Simulation summary

Calculations on BaNi3Cu2 (space group P6/mmm) with r²SCAN yield a states at the Fermi level per eV per atom of its element (Ba 5d) of 0.12, a states at the Fermi level per eV per atom of its element (Ni 3d) of 1.14 and a states at the Fermi level per eV per atom of its element (Cu 3d) of 0.22.

Calculations on LaCoIn2Te (space group P4/mmm) with r²SCAN+rVV10 yield a mean Bader basin volume (La) of 22.9 Å³, a mean Bader basin volume (Co) of 16.0 Å³, a mean Bader basin volume (In) of 23.6 Å³ and a mean Bader basin volume (Te) of 39.7 Å³.

With r²SCAN+U, we obtain for Mg2FeO4 (space group Fd-3m) a magnetisation of 0.64 T and a spin polarisation at Fermi level of 100 %.

Calculations on K2PbNi(NO2)6 (potassium lead hexanitronickelate(II)) (space group Fm-3) with r²SCAN+U yield a nearest neighbours (N–O) of 1.24 Å, a nearest neighbours (Ni–N) of 2.08 Å, a nearest neighbours (Pb–O) of 2.77 Å and a nearest neighbours (K–O) of 3.08 Å.

Calculations on Nb6ZnSn (space group Cmmm) with r²SCAN yield a colour CIELAB (L*) of 82, a colour CIELAB (a*) of -1, a colour CIELAB (b*) of 4 and a colour CIELAB (C*) of 5.

Calculations on WMoTe3Se (space group P3m1) with r²SCAN+rVV10 yield an electron density of states mass of 0.94 m_e, an effective density of conduction states at 300 K of 2.3e+19 per cm³, a distance to the next conduction band of 0.71 eV, a hole mass of 0.83 m_e, a hole density of states mass of 1.3 m_e and an effective density of valence states at 300 K of 3.8e+19 per cm³.

Calculations on VWB3 (space group Cmcm) with r²SCAN yield a plasma frequency of 5.22 eV, a rms Fermi velocity of 5.09 ×10⁵ m/s, a resistivity times mean free path of 9.79 ×10⁻¹⁶ Ω m², a lowest plasma frequency of 4.14 eV, a highest plasma frequency of 5.89 eV and a resistivity times mean free path along best axis of 7.74 ×10⁻¹⁶ Ω m².

With HSE, we obtain for RbCuMgF6 (space group Imma) a calculated least direct gap of 3.68 eV.

Calculations on Li6AgU2N6 (space group P-31m) with HSE yield a sizes of the largest moments within atomic spheres (U) of 0.91 μB.

Calculations on Ni2MnTe6 (space group C2/m) with r²SCAN+rVV10 yield a quadrupole coupling size (Mn) of 6.93 MHz and a highest NQR line (Mn) of 2.05 MHz.

With r²SCAN, we obtain for TaW4Ge2Si8 (space group I4/mmm) a shear modulus of 184 GPa, a Young's modulus of 431 GPa, a Poisson ratio of 0.17, a density of 10.2 g/cm³, a hydrostatic bulk modulus of 216 GPa and a universal anisotropy index of 0.22.

With r²SCAN+rVV10, we obtain for Fr2RbSbBr6 (space group Fm-3m) a mean Bader charge (Fr) of 0.89 e, a mean Bader charge (Rb) of 0.81 e, a mean Bader charge (Sb) of 1.47 e and a mean Bader charge (Br) of -0.68 e.